Relaxed structures from a DFT study of these cases:
- an As dangling bond (backed by one As, one Ga and one In) with added S near the interface of Al2O3 on As-terminated In0.5Ga0.5As(001)
- an As dangling bond (backed by one As, one Ga and one In) near the interface of Al2O3 on As-terminated In0.5Ga0.5As(001)

They can include metastable forms and reference structures, such as a clean host or a free molecule. Learned potentials proposed many of the starting structures, and made any amorphous part.

A periodic cell (Al58As56Ga24H3In24O81S, charge -1), relaxed in r2SCAN:
247
Lattice="11.849 0 0 0 11.7451 0 -0.5169 -0.4714 31.2563" pbc="T T T"
As 0.95 0.719 0.232
As 7.962 2.075 0.232
As 4.145 4.684 0.197
As 8.131 7.714 0.257
As 10.644 4.787 0.388
H 5.248 5.709 0.416
As 0.66 6.462 0.47
As 3.491 9.335 0.636
As 9.618 9.674 0.638
In 11.809 2.726 1.571
In 5.812 8.689 1.555
Ga 2.664 11.44 1.612
Ga 8.537 -0.019 1.73
In 5.735 2.913 1.671
Ga 2.623 5.679 1.885
Ga 9.017 5.897 1.855
In 11.707 8.565 1.877
As 4.131 1.268 3.012
As 10.097 1.343 3.113
As 7.4 4.376 3.117
As 4.199 7.146 3.171
As 7.279 10.139 3.206
As 1.434 4.079 3.296
As 1.41 10.085 3.304
As 10.152 7.241 3.51
Ga 8.703 2.782 4.58
In 5.678 11.619 4.64
Ga 2.866 2.678 4.672
In 5.724 5.674 4.693
Ga 2.83 8.586 4.672
In 11.6 11.568 4.67
In 11.734 5.599 4.779
Ga 8.67 8.704 4.767
As 1.449 1.235 6.121
As 7.348 1.304 6.086
As 4.158 10.091 6.137
As 4.193 4.142 6.166
As 10.048 4.169 6.158
As 1.486 7.12 6.168
As 7.311 7.173 6.162
As 10.063 10.12 6.208
In 11.701 2.712 7.599
Ga 2.813 5.622 7.614
Ga 8.699 5.689 7.601
In 11.703 8.595 7.615
Ga 2.79 11.518 7.618
Ga 8.693 11.593 7.611
In 5.785 2.705 7.655
In 5.746 8.642 7.653
As 4.175 1.215 9.101
As 10.093 1.26 9.069
As 1.446 4.165 9.088
As 7.357 4.223 9.093
As 4.151 7.11 9.06
As 10.096 7.12 9.072
As 1.442 10.064 9.098
As 7.367 10.111 9.099
Ga 8.749 2.745 10.516
Ga 2.796 8.547 10.545
Ga 8.757 8.628 10.54
Ga 2.803 2.674 10.563
In 11.662 5.612 10.553
In 5.709 5.656 10.566
In -0.156 11.547 10.558
In 5.781 11.534 10.629
As 7.364 7.127 11.943
As 7.412 1.329 12.02
As 4.147 4.139 12.039
As 10.122 4.1 12.046
As 1.407 7.082 11.998
As 4.197 9.969 12.006
As 10.139 10.078 12.038
As 1.42 1.252 12.064
Ga 8.68 5.601 13.366
Ga 2.797 11.419 13.423
Ga 8.842 -0.085 13.474
Ga 2.707 5.57 13.478
In -0.143 8.55 13.518
In 5.857 8.571 13.522
In 5.812 2.75 13.553
In -0.133 2.7 13.656
As 4.126 1.202 14.803
As 4.235 6.92 14.807
As 9.93 7.092 14.794
As 7.44 10.241 14.833
As 7.415 4.261 15.033
As 1.5 9.972 14.97
As 10.207 1.194 15.196
As 1.378 4.232 15.175
Ga 3.165 8.589 16.214
In 5.684 -0.206 16.328
Ga 8.771 8.731 16.255
Ga 2.753 2.453 16.45
In 11.381 5.735 16.445
Ga 8.766 2.795 16.519
In 5.691 5.585 16.564
In -0.003 11.33 16.717
As 6.658 7.923 17.481
H 8.351 0.254 17.806
As 2.167 0.511 17.846
As 7.29 1.332 17.802
As 4.792 9.578 17.766
As 4.425 3.541 17.862
As 10.471 9.411 17.963
S 2.321 7.297 18.116
As 9.915 4.399 18.238
As -0.022 7.389 18.411
Al 2.926 5.104 18.772
O 9.633 -0.175 19.725
O 1.415 4.77 19.712
Al -0.106 3.788 19.839
O 6.853 5.963 19.809
O -0.014 1.997 19.925
Al 8.601 5.729 19.949
Al 6.934 7.923 19.9
Al 1.533 1.064 20.127
O 6.936 9.708 20.139
O 4.663 0.51 20.198
Al 7.429 1.807 20.247
O 3.805 5.432 20.39
O 8.757 7.514 20.395
Al 10.4 1.118 20.496
Al 4.405 2.16 20.535
O 9.114 2.383 20.507
Al 8.364 10.72 20.478
O 6.084 2.92 20.649
Al 5.67 10.954 20.658
O 2.619 2.297 20.875
Al 5.457 5.859 20.863
O 7.19 0.219 21.018
Al 2.141 5.877 21.101
O 5.49 7.626 21.108
O 1.013 -0.156 21.249
O 2.632 7.564 21.524
O 11.152 3.893 21.564
O 8.726 5.008 21.589
Al 9.844 8.271 21.649
O 0.411 6.395 21.694
O -0.321 8.889 21.906
O 9.138 9.91 21.853
Al 9.324 3.374 21.988
Al 4.151 8.394 22.024
O 4.711 10.142 21.997
O 10.45 0.811 22.286
Al 6.132 3.401 22.413
O 6.214 5.213 22.391
Al 0.61 10.404 22.392
O 4.419 2.765 22.456
Al 2.644 3.068 22.539
O 2.018 4.711 22.468
Al 1.072 7.863 22.468
O 7.757 2.609 22.599
Al 0.221 4.953 22.646
Al 7.906 5.955 22.901
O 9.27 7.205 22.981
O 1.889 9.443 23.105
Al 9.709 10.923 23.187
O 1.179 2.457 23.347
Al 11.357 1.881 23.376
Al 4.772 11.053 23.576
O 5.861 0.804 23.743
O 10.06 3.06 23.661
O 4.123 7.799 23.739
O 11.377 10.812 23.823
O 8.441 0.076 23.992
Al 7.443 1.545 23.982
O 3.499 0.581 24.102
O 7.09 7.119 24.236
O 1.254 7.307 24.167
O 6.117 3.201 24.295
O -0.389 5.177 24.327
Al 4.605 2.026 24.389
O 8.301 4.914 24.372
O 6.115 10.066 24.362
O 9.039 9.488 24.52
O 3.209 3.315 24.643
Al 8.808 7.765 24.614
Al 2.584 8.606 24.589
Al 5.401 7.233 24.793
Al 9.941 4.355 24.884
O 3.755 10.034 24.853
Al 7.7 10.5 24.946
O -0.105 1.484 25.084
Al 6.675 4.668 25.091
Al 1.532 2.469 25.2
O 5.122 5.526 25.268
Al -0.15 -0.232 25.406
Al 0.85 6.033 25.364
Al 2.999 -0.237 25.659
O 7.909 1.716 25.782
Al 3.615 4.636 25.793
O 9.591 7.007 25.944
O 1.336 10.786 25.938
O 2.525 5.949 25.979
Al 5.304 9.903 25.981
O 4.941 2.002 26.245
O 0.997 3.787 26.232
O 2.426 1.349 26.291
O 5.328 8.144 26.324
O 9.86 3.509 26.431
O 2.26 8.495 26.355
O 10.287 0.037 26.483
Al 9.554 1.703 26.555
O 7.101 10.31 26.589
Al 6.56 2.359 26.737
O 6.82 4.125 26.74
O 0.324 6.707 26.946
O 4.395 11.159 26.883
Al 10.616 7.567 27.226
O 11.157 9.266 27.277
Al 1.146 9.599 27.353
Al 3.516 2.066 27.513
O 3.524 3.885 27.455
Al 2.18 7.03 27.485
Al 1.123 3.694 27.978
Al 10.619 10.84 27.99
Al 5.225 7.66 28.053
O 9.393 1.959 28.338
Al 9.703 3.738 28.275
Al 6.767 4.87 28.333
O 3.853 6.571 28.284
Al 7.679 10.06 28.251
O 6.906 2.059 28.411
O 6.601 6.605 28.412
O 8.372 8.502 28.386
O 0.459 11.162 28.379
O 1.846 2.163 28.622
Al 4.748 11.254 28.641
O 11.361 4.146 28.661
O 8.475 4.938 28.747
O 1.712 5.311 28.719
O 1.772 8.478 28.682
O 9.049 11.137 28.734
O 10.339 6.796 28.824
O 4.714 9.198 28.791
O 4.453 1.373 28.895
Al 3.633 4.919 28.973
O 6.542 11.217 29.006
Al 8.44 6.886 29.077
Al 8.015 0.845 29.181
O 5.441 4.13 29.22
O 2.976 11.067 29.199
Al 1.553 0.49 29.346
Al -0.063 5.781 29.295
Al 3.07 9.303 29.592
Al 5.678 2.383 29.686
H 9.524 9.402 30.465

A periodic cell (Al58As56Ga24H3In24O81S, charge -1), relaxed in r2SCAN:
247
Lattice="11.849 0 0 0 11.7451 0 -0.5169 -0.4714 31.2563" pbc="T T T"
As 0.938 0.76 0.23
As 7.953 2.097 0.234
As 4.147 4.709 0.198
As 8.123 7.745 0.254
As 10.644 4.826 0.369
H 5.252 5.733 0.405
As 0.662 6.497 0.436
As 9.609 9.705 0.633
As 3.479 9.376 0.656
In 11.8 2.771 1.564
In 5.804 8.721 1.557
Ga 2.653 11.489 1.612
Ga 8.532 0.012 1.732
In 5.727 2.947 1.678
Ga 9.015 5.935 1.842
Ga 2.612 5.722 1.869
In 11.709 8.597 1.855
As 4.115 1.312 3.01
As 10.087 1.389 3.103
As 7.394 4.42 3.103
As 4.184 7.185 3.163
As 7.265 10.18 3.201
As 1.423 4.127 3.286
As 1.391 10.132 3.289
As 10.147 7.285 3.494
Ga 8.693 2.831 4.567
In 5.663 11.664 4.634
Ga 2.852 2.73 4.666
In 5.716 5.717 4.68
Ga 2.812 8.639 4.655
In 11.587 11.615 4.66
In 11.723 5.646 4.769
Ga 8.662 8.748 4.753
As 1.428 1.291 6.11
As 7.33 1.36 6.067
As 10.028 4.224 6.145
As 1.464 7.185 6.148
As 7.292 7.225 6.146
As 4.132 10.144 6.124
As 4.177 4.199 6.154
As 10.045 10.172 6.193
Ga 8.673 -0.094 7.588
In 5.771 2.763 7.639
In 11.679 2.768 7.587
Ga 2.799 5.7 7.585
Ga 8.677 5.744 7.588
In 11.675 8.647 7.607
In 5.722 8.697 7.635
Ga 2.767 11.577 7.607
As 1.411 4.269 9.042
As 4.151 1.287 9.079
As 10.065 1.318 9.05
As 7.336 4.282 9.082
As 4.137 7.166 9.051
As 10.051 7.188 9.065
As 1.419 10.114 9.082
As 7.339 10.177 9.068
In 11.656 -0.154 10.53
Ga 2.782 2.799 10.492
Ga 8.726 2.804 10.507
In 11.624 5.687 10.54
Ga 2.774 8.602 10.532
Ga 8.699 8.695 10.533
In 5.761 -0.145 10.597
In 5.705 5.724 10.565
As 1.385 1.385 11.939
As 7.373 1.394 12.007
As 4.128 4.214 12.022
As 10.077 4.182 12.034
As 1.368 7.151 11.989
As 7.319 7.21 11.977
As 4.188 10.031 11.971
As 10.08 10.143 12.017
Ga 2.795 -0.146 13.245
Ga 8.657 5.689 13.391
Ga 8.772 -0.038 13.466
In 5.796 2.833 13.549
Ga 2.678 5.636 13.458
In -0.191 8.634 13.498
In -0.168 2.75 13.589
In 5.774 8.62 13.577
As 1.425 10.277 14.736
As 4.141 1.227 14.754
As 4.037 7.073 14.878
As 9.972 7.105 14.854
As 7.436 10.247 14.866
As 7.306 4.411 15.049
As 10.128 1.308 15.143
As 1.399 4.196 15.112
Ga 2.849 8.843 16.135
In 5.627 -0.238 16.326
Ga 8.788 8.746 16.313
Ga 2.782 2.466 16.402
Ga 8.68 2.906 16.457
In 11.511 5.699 16.459
In 5.49 5.698 16.606
In -0.083 11.447 16.616
As 0.837 7.869 17.343
As 6.566 7.967 17.499
H 8.418 0.3 17.722
As 7.305 1.331 17.749
As 2.121 0.534 17.79
As 4.529 3.473 17.76
As 4.627 9.592 17.787
As 10.701 9.351 17.878
As 9.94 4.476 18.229
S 1.904 7.77 19.247
Al 2.966 3.983 19.435
O 9.596 -0.284 19.729
O 1.327 4.592 19.693
Al -0.209 3.696 19.838
O 6.844 5.915 19.825
O -0.026 1.913 19.947
Al 6.891 7.85 19.91
Al 8.603 5.717 19.958
Al 1.567 1.038 20.091
Al 7.449 1.73 20.181
O 6.91 9.622 20.186
O 4.528 0.363 20.321
O 8.763 7.487 20.396
Al 10.38 1.016 20.487
O 9.119 2.309 20.507
O 3.792 5.184 20.504
Al 8.322 10.648 20.524
Al 4.491 1.988 20.73
O 2.728 2.5 20.651
O 6.099 2.8 20.69
Al 5.622 10.833 20.666
Al 1.995 6.021 20.821
Al 5.42 5.772 20.868
O 7.132 0.163 20.972
O 5.446 7.535 21.118
O 1.172 -0.104 21.336
O 11.117 3.847 21.569
O 8.722 4.954 21.581
O 0.263 6.455 21.646
O 2.672 7.435 21.736
Al 9.881 8.225 21.653
O -0.312 8.925 21.942
O 9.123 9.85 21.883
Al 9.325 3.318 21.992
Al 4.162 8.307 22.105
O 4.728 10.046 22.051
O 10.499 0.727 22.264
Al 6.17 3.352 22.441
O 1.938 4.798 22.354
O 6.226 5.152 22.394
Al 0.671 10.408 22.412
O 4.403 2.688 22.476
Al 1.06 7.835 22.511
O 7.781 2.562 22.631
Al 2.685 3.258 22.622
Al 0.178 4.996 22.586
Al 7.919 5.906 22.9
O 9.276 7.16 22.981
O 1.907 9.412 23.146
Al 9.749 10.84 23.213
Al 11.423 1.847 23.308
O 1.246 2.459 23.277
Al 4.784 11 23.599
O 5.882 0.77 23.743
O 10.082 2.972 23.655
O 4.153 7.773 23.831
O 11.415 10.782 23.852
O 8.476 0.022 23.997
Al 7.477 1.479 23.991
O 3.526 0.546 24.118
O 1.212 7.28 24.211
O 6.104 3.185 24.297
O -0.4 5.138 24.301
O 7.109 7.059 24.262
Al 4.619 1.987 24.399
O 8.323 4.856 24.361
O 6.135 10.03 24.386
O 9.063 9.441 24.539
O 3.22 3.359 24.587
Al 8.829 7.716 24.617
Al 2.591 8.564 24.62
Al 9.961 4.277 24.86
Al 5.436 7.214 24.857
O 3.77 10.01 24.892
O -0.012 1.46 25.014
Al 7.724 10.457 24.96
Al 6.695 4.646 25.093
Al 1.549 2.464 25.161
O 5.147 5.506 25.309
Al -0.108 -0.228 25.41
Al 0.843 5.964 25.383
Al 3.018 -0.251 25.678
O 7.904 1.677 25.788
Al 3.631 4.64 25.803
O 2.535 5.946 25.986
O 9.599 6.979 25.958
Al 5.32 9.894 26.008
O 1.362 10.789 25.981
O 4.938 2.006 26.242
O 1.015 3.804 26.191
O 2.454 1.368 26.262
O 9.876 3.466 26.427
O 5.37 8.14 26.373
O 2.257 8.481 26.38
O 10.335 0.067 26.488
Al 9.53 1.685 26.586
O 7.118 10.319 26.603
Al 6.56 2.342 26.738
O 6.851 4.101 26.74
O 4.417 11.163 26.902
O 0.325 6.664 26.979
Al 10.622 7.558 27.226
O 11.161 9.258 27.274
Al 1.151 9.589 27.375
Al 3.516 2.056 27.52
O 3.52 3.873 27.452
Al 2.189 7.016 27.496
Al 1.14 3.693 27.951
Al 10.625 10.835 27.988
Al 5.238 7.655 28.093
Al 9.714 3.732 28.278
Al 6.78 4.855 28.332
O 3.865 6.563 28.295
Al 7.682 10.058 28.265
O 6.898 2.032 28.408
O 9.385 1.96 28.361
O 6.609 6.588 28.433
O 8.364 8.498 28.391
O 0.457 11.142 28.403
O 1.842 2.151 28.596
O -0.472 4.148 28.632
O 8.486 4.93 28.745
O 1.731 5.297 28.712
O 1.77 8.461 28.703
O 9.053 11.142 28.72
Al 4.75 11.246 28.664
O 10.333 6.8 28.825
O 4.71 9.193 28.818
O 4.449 1.367 28.906
Al 3.642 4.909 28.977
O 6.544 11.204 29.032
Al 8.444 6.883 29.082
Al 8.012 0.839 29.199
O 5.444 4.117 29.207
O 2.97 11.062 29.197
Al -0.05 5.793 29.25
Al 1.549 0.488 29.351
Al 3.061 9.3 29.61
Al 5.68 2.375 29.689
H 9.507 9.437 30.457

A periodic cell (Al58As56Ga24H3In24O81S, charge -1), relaxed in r2SCAN:
247
Lattice="11.849 0 0 0 11.7451 0 -0.5169 -0.4714 31.2563" pbc="T T T"
As 0.939 0.748 0.243
As 7.961 2.088 0.245
As 4.15 4.709 0.23
As 8.126 7.738 0.257
As 10.64 4.812 0.367
As 0.648 6.489 0.409
H 5.255 5.73 0.455
As 9.614 9.699 0.63
As 3.493 9.371 0.659
In 11.802 2.762 1.565
In 5.817 8.713 1.553
Ga 2.659 11.478 1.614
Ga 8.538 0.001 1.728
In 5.737 2.932 1.677
Ga 9.022 5.924 1.841
In 11.717 8.581 1.84
Ga 2.596 5.724 1.867
As 4.127 1.298 3.014
As 10.095 1.373 3.107
As 7.402 4.405 3.107
As 4.188 7.176 3.16
As 7.277 10.166 3.206
As 1.426 4.117 3.288
As 1.397 10.112 3.287
As 10.157 7.275 3.491
Ga 8.702 2.815 4.564
Ga 2.822 8.625 4.65
In 5.676 11.649 4.632
Ga 2.863 2.717 4.659
In 5.722 5.704 4.673
In 11.597 11.596 4.654
In 11.728 5.635 4.765
Ga 8.675 8.732 4.753
As 1.446 1.265 6.106
As 7.348 1.338 6.07
As 10.043 4.203 6.143
As 1.481 7.163 6.147
As 7.309 7.2 6.145
As 4.149 10.123 6.121
As 4.194 4.177 6.153
As 10.066 10.149 6.196
In 5.789 2.741 7.636
In 11.696 2.743 7.573
Ga 2.817 5.675 7.577
Ga 8.695 5.718 7.584
In 11.699 8.623 7.605
In 5.74 8.674 7.624
Ga 2.788 11.551 7.602
Ga 8.695 11.627 7.584
As 10.091 1.292 9.048
As 1.436 4.233 9.032
As 4.161 7.138 9.044
As 4.178 1.252 9.078
As 7.361 4.252 9.085
As 10.079 7.155 9.064
As 1.451 10.082 9.085
As 7.363 10.145 9.061
Ga 2.805 2.762 10.478
Ga 8.75 2.769 10.504
In 11.654 5.645 10.529
Ga 2.81 8.568 10.532
Ga 8.727 8.664 10.518
In -0.161 11.563 10.52
In 5.73 5.7 10.555
In 5.794 11.567 10.593
As 1.417 1.351 11.938
As 7.41 1.35 12.013
As 10.111 4.139 12.034
As 4.162 4.17 12.003
As 1.408 7.098 11.982
As 7.348 7.182 11.97
As 4.236 9.99 11.978
As 10.106 10.114 12.001
Ga 2.843 -0.175 13.23
Ga 2.72 5.576 13.441
Ga 8.686 5.654 13.367
Ga 8.815 -0.079 13.477
In 5.819 2.79 13.532
In -0.164 8.592 13.452
In -0.155 2.687 13.596
In 5.841 8.602 13.596
As 1.449 10.233 14.688
As 4.198 1.171 14.759
As 9.991 7.083 14.825
As 4.107 6.993 14.853
As 7.514 10.219 14.914
As 7.396 4.314 15.028
As 1.427 4.136 15.103
As 10.159 1.249 15.185
Ga 2.955 8.839 16.019
In 5.747 -0.199 16.379
Ga 2.745 2.334 16.364
In 11.485 5.622 16.397
Ga 8.859 8.682 16.362
Ga 8.724 2.844 16.54
In 5.668 5.662 16.536
In -0.034 11.361 16.613
As 0.922 7.778 17.172
As 6.6 7.96 17.494
As 4.405 3.481 17.745
As 4.638 9.588 17.706
As 2.158 0.422 17.795
H 8.393 0.347 17.908
As 7.301 1.396 17.91
As 10.841 9.251 17.954
As 9.991 4.468 18.261
S 2.403 7.146 18.781
Al 2.921 4.912 18.865
O 1.402 4.533 19.723
O 9.632 11.426 19.717
O 6.865 5.964 19.829
O -0.004 1.871 19.924
Al 4.417 2.097 19.945
Al -0.119 3.656 19.854
Al 6.9 7.906 19.915
O 4.713 0.415 19.951
Al 8.623 5.761 19.962
Al 1.568 0.958 20.106
O 6.901 9.688 20.146
O 3.835 5.301 20.431
O 8.767 7.538 20.389
Al 10.389 1.006 20.473
Al 7.4 1.838 20.502
O 9.15 2.319 20.49
Al 8.322 10.689 20.527
O 5.921 2.871 20.647
O 2.752 2.205 20.724
Al 5.643 10.928 20.666
Al 5.454 5.828 20.883
Al 2.1 5.938 20.992
O 7.156 0.178 21.075
O 5.47 7.6 21.132
O 1.101 -0.234 21.276
O 11.16 3.807 21.585
O 8.75 4.988 21.58
O 0.37 6.392 21.646
O 2.648 7.526 21.665
Al 9.84 8.267 21.676
O 9.12 9.892 21.888
Al 9.332 3.342 21.96
O -0.327 8.859 21.953
O 4.671 10.149 22.01
Al 4.155 8.373 22.093
O 10.494 0.749 22.259
Al 2.649 3.064 22.313
O 7.662 2.538 22.425
Al 5.995 3.376 22.414
O 2.014 4.707 22.356
O 6.228 5.179 22.393
Al 0.614 10.366 22.438
Al 0.25 4.936 22.61
Al 1.055 7.802 22.552
O 4.338 2.842 22.699
Al 7.913 5.922 22.91
O 9.249 7.197 22.985
O 1.842 9.384 23.201
Al 9.704 10.911 23.221
Al 11.409 1.885 23.303
O 1.246 2.469 23.262
O 9.993 2.958 23.635
Al 4.734 11.065 23.605
O 5.82 0.809 23.754
O 4.144 7.791 23.806
O 11.372 10.801 23.855
O 8.413 0.1 23.959
Al 7.397 1.573 23.967
O 3.464 0.577 24.148
O 1.248 7.185 24.229
O 6.227 3.163 24.309
O -0.389 5.091 24.293
O 7.095 7.086 24.259
Al 4.54 2.062 24.402
O 8.331 4.885 24.361
O 6.088 10.063 24.362
O 9.006 9.508 24.525
Al 8.794 7.778 24.615
Al 2.578 8.55 24.645
O 3.2 3.35 24.83
Al 9.952 4.273 24.847
Al 5.421 7.219 24.848
O 3.732 10.024 24.889
Al 7.665 10.535 24.932
O -0.022 1.514 25.013
Al 6.716 4.653 25.108
Al 1.582 2.517 25.175
O 5.163 5.508 25.313
Al -0.115 -0.181 25.401
Al 0.873 5.856 25.448
Al 2.981 -0.232 25.698
O 7.895 1.68 25.796
Al 3.66 4.661 25.89
O 9.587 7.037 25.94
Al 5.284 9.909 25.992
O 1.328 10.798 25.981
O 2.568 5.972 26.059
O 0.982 3.88 26.21
O 2.398 1.363 26.329
O 4.933 2.013 26.266
O 9.865 3.482 26.421
O 5.34 8.151 26.365
O 2.228 8.495 26.396
O 10.328 0.09 26.479
Al 9.514 1.701 26.585
O 7.079 10.35 26.582
Al 6.554 2.349 26.741
O 6.848 4.111 26.758
O 4.386 11.167 26.906
O 0.313 6.645 27.021
Al 10.619 7.576 27.209
O 11.149 9.272 27.279
Al 1.131 9.612 27.384
Al 3.512 2.074 27.527
O 3.514 3.892 27.538
Al 2.194 7.04 27.529
Al 1.146 3.723 27.981
Al 10.612 10.854 27.976
Al 5.241 7.677 28.096
Al 7.653 10.091 28.242
Al 9.712 3.75 28.275
O 3.869 6.594 28.347
O 9.382 1.979 28.362
O 6.894 2.06 28.421
Al 6.78 4.86 28.35
O 6.605 6.595 28.425
O 8.306 8.528 28.398
O 0.439 11.161 28.411
O 1.816 2.181 28.636
O 11.368 4.183 28.631
O 1.732 5.329 28.745
O 1.757 8.484 28.719
O 9.036 11.161 28.702
Al 4.735 11.265 28.662
O 8.488 4.948 28.75
O 10.304 6.842 28.815
O 4.707 9.216 28.82
O 4.438 1.382 28.921
Al 3.641 4.94 29.033
O 6.531 11.236 29.024
Al 8.425 6.908 29.068
Al 8.005 0.858 29.194
Al -0.056 5.845 29.193
O 2.957 11.079 29.208
O 5.457 4.139 29.254
Al 1.535 0.507 29.353
Al 3.06 9.318 29.614
Al 5.673 2.389 29.696
H 9.495 9.437 30.451

A periodic cell (Al58As56Ga24H3In24O81S, charge -1), relaxed in r2SCAN:
247
Lattice="11.849 0 0 0 11.7451 0 -0.5169 -0.4714 31.2563" pbc="T T T"
As 0.943 0.75 0.246
As 7.957 2.092 0.24
As 4.151 4.702 0.21
As 8.132 7.737 0.264
As 10.65 4.82 0.375
H 5.254 5.729 0.412
As 0.665 6.492 0.431
As 9.62 9.699 0.637
As 3.497 9.374 0.663
In 11.81 2.768 1.57
In 5.822 8.716 1.559
Ga 2.668 11.485 1.617
Ga 8.542 0.007 1.732
In 5.74 2.946 1.682
Ga 2.618 5.72 1.872
Ga 9.029 5.93 1.852
In 11.724 8.592 1.854
As 4.134 1.308 3.017
As 10.101 1.381 3.107
As 7.41 4.415 3.112
As 4.199 7.18 3.164
As 7.283 10.173 3.208
As 1.437 4.122 3.292
As 1.408 10.124 3.293
As 10.166 7.282 3.5
Ga 8.711 2.825 4.571
In 5.685 11.66 4.638
Ga 2.873 2.726 4.668
In 5.734 5.716 4.683
Ga 2.833 8.634 4.656
In 11.607 11.61 4.662
In 11.741 5.644 4.773
Ga 8.684 8.743 4.76
As 1.453 1.281 6.114
As 7.355 1.352 6.074
As 10.052 4.215 6.149
As 4.158 10.137 6.127
As 4.202 4.192 6.159
As 1.491 7.177 6.152
As 7.318 7.216 6.153
As 10.073 10.165 6.201
Ga 8.703 -0.1 7.592
In 5.8 2.758 7.643
In 11.706 2.761 7.586
Ga 2.828 5.693 7.587
Ga 8.705 5.734 7.592
In 11.709 8.64 7.611
In 5.75 8.692 7.636
Ga 2.798 11.569 7.61
As 1.445 4.255 9.042
As 4.186 1.275 9.084
As 10.097 1.311 9.055
As 7.369 4.271 9.091
As 4.168 7.159 9.053
As 10.088 7.175 9.068
As 1.458 10.103 9.09
As 7.371 10.167 9.07
Ga 2.818 2.788 10.492
Ga 8.761 2.792 10.517
In 11.663 5.67 10.54
Ga 2.817 8.594 10.542
Ga 8.738 8.687 10.527
In -0.155 11.583 10.528
In 5.803 -0.152 10.603
In 5.737 5.719 10.563
As 1.423 1.373 11.941
As 7.419 1.376 12.024
As 4.169 4.2 12.02
As 10.123 4.164 12.044
As 1.41 7.132 11.99
As 7.361 7.201 11.97
As 4.241 10.021 11.986
As 10.116 10.137 12.014
Ga 2.845 -0.146 13.244
Ga 8.695 5.679 13.379
Ga 8.826 -0.052 13.49
In 5.837 2.823 13.549
Ga 2.722 5.617 13.456
In -0.153 8.624 13.477
In -0.134 2.716 13.606
In 5.851 8.622 13.589
As 1.46 10.266 14.716
As 4.187 1.221 14.763
As 9.996 7.114 14.841
As 4.115 7.044 14.855
As 7.523 10.23 14.912
As 7.388 4.373 15.039
As 1.444 4.167 15.113
As 10.184 1.273 15.19
Ga 2.954 8.861 16.053
In 5.705 -0.214 16.329
Ga 2.812 2.42 16.424
In 11.498 5.647 16.398
Ga 8.858 8.705 16.39
Ga 8.747 2.894 16.506
In 5.592 5.662 16.566
In 0.007 11.406 16.655
As 0.941 7.789 17.206
As 6.593 7.963 17.505
As 4.651 9.616 17.744
H 8.417 0.329 17.796
As 2.185 0.497 17.839
As 7.316 1.369 17.797
As 4.497 3.509 17.808
As 10.857 9.279 17.975
As 10 4.477 18.259
S 2.424 7.131 18.805
Al 2.949 4.88 18.895
O 1.409 4.531 19.748
O 9.618 11.425 19.718
O 6.863 5.944 19.836
O -0.043 1.87 19.926
Al -0.119 3.655 19.861
Al 6.893 7.886 19.921
Al 8.62 5.74 19.97
Al 1.54 0.989 20.145
O 4.636 0.463 20.232
O 6.894 9.667 20.178
Al 7.406 1.78 20.254
O 8.761 7.518 20.402
Al 10.367 1.002 20.487
O 9.112 2.307 20.496
O 3.829 5.267 20.492
Al 8.32 10.671 20.528
Al 4.393 2.102 20.609
O 6.056 2.882 20.665
Al 5.638 10.91 20.694
O 2.612 2.24 20.888
Al 5.457 5.801 20.893
O 7.165 0.19 21.023
Al 2.089 5.909 21.01
O 5.466 7.571 21.138
O 1.047 -0.227 21.281
O 11.139 3.812 21.58
O 8.742 4.97 21.59
O 0.351 6.391 21.645
O 2.639 7.504 21.675
Al 9.834 8.247 21.683
O 9.108 9.873 21.897
Al 9.319 3.316 21.98
O -0.339 8.857 21.958
O 4.692 10.095 22.035
Al 4.153 8.338 22.093
O 10.451 0.74 22.281
Al 6.122 3.368 22.43
O 1.977 4.726 22.432
O 6.236 5.174 22.415
Al 0.605 10.36 22.439
O 4.399 2.739 22.478
Al 2.619 3.096 22.51
Al 1.049 7.804 22.536
O 7.741 2.565 22.584
Al 0.198 4.944 22.615
Al 7.916 5.908 22.917
O 9.254 7.173 22.999
O 1.849 9.39 23.187
Al 9.702 10.883 23.225
O 1.182 2.447 23.334
Al 11.365 1.843 23.354
Al 4.752 11.021 23.607
O 10.031 2.978 23.661
O 5.845 0.778 23.751
O 4.133 7.774 23.811
O 11.368 10.788 23.863
O 8.426 0.048 24.005
Al 7.431 1.518 23.99
O 3.487 0.554 24.122
O 1.226 7.218 24.221
O 6.118 3.171 24.304
O 11.435 5.121 24.308
O 7.091 7.071 24.275
Al 4.583 2.006 24.394
O 8.307 4.866 24.375
O 6.1 10.038 24.387
O 9.022 9.461 24.547
Al 8.797 7.736 24.634
Al 2.571 8.547 24.634
O 3.203 3.318 24.652
Al 5.412 7.208 24.85
Al 9.938 4.283 24.87
O 3.738 10.009 24.891
Al 7.683 10.48 24.967
O -0.08 1.473 25.073
Al 6.681 4.643 25.099
Al 1.533 2.472 25.182
O 5.131 5.498 25.3
Al -0.144 -0.231 25.43
Al 0.85 5.898 25.415
Al 2.984 -0.251 25.682
O 7.893 1.688 25.794
Al 3.624 4.622 25.814
O 2.546 5.943 26.016
O 9.585 6.988 25.96
Al 5.286 9.89 26.009
O 1.33 10.783 25.986
O 0.998 3.837 26.2
O 2.414 1.356 26.289
O 4.925 1.995 26.252
O 9.862 3.472 26.435
O 5.335 8.133 26.368
O 2.234 8.477 26.39
O 10.29 0.038 26.499
Al 9.526 1.682 26.581
O 7.08 10.318 26.61
Al 6.546 2.34 26.744
O 6.829 4.102 26.748
O 4.383 11.158 26.905
O 0.316 6.642 26.999
Al 10.618 7.548 27.224
O 11.148 9.247 27.286
Al 1.133 9.587 27.387
Al 3.505 2.048 27.522
O 3.504 3.865 27.473
Al 2.186 7.014 27.51
Al 1.137 3.696 27.967
Al 10.6 10.82 28
Al 5.229 7.652 28.094
Al 9.705 3.729 28.282
Al 6.77 4.85 28.341
O 3.858 6.564 28.318
Al 7.653 10.062 28.272
O 6.889 2.037 28.416
O 9.379 1.954 28.361
O 6.599 6.584 28.436
O 8.331 8.503 28.404
O 0.432 11.14 28.412
O 1.821 2.151 28.611
O 11.367 4.15 28.636
O 1.727 5.295 28.729
O 1.758 8.458 28.714
O 9.031 11.135 28.737
Al 4.731 11.246 28.665
O 8.476 4.925 28.753
O 10.315 6.803 28.827
O 4.7 9.194 28.816
O 4.434 1.365 28.914
Al 3.635 4.907 28.99
O 6.523 11.212 29.038
Al 8.429 6.884 29.083
Al 8.003 0.841 29.201
O 5.436 4.115 29.22
Al -0.057 5.801 29.237
O 2.951 11.057 29.201
Al 1.531 0.485 29.355
Al 3.054 9.297 29.614
Al 5.668 2.371 29.694
H 9.513 9.427 30.459
